At the r2SCAN level, Zr2Rh3Pd3 (Pmmm, no. 47) shows a modulus of rigidity of 95 GPa and a Young's modulus of 247 GPa. According to r2SCAN, Ba4Ag4Ge2Te9 (Pbam, no. 55) has a modulus of rigidity of 18 GPa and a Young's modulus of 45 GPa.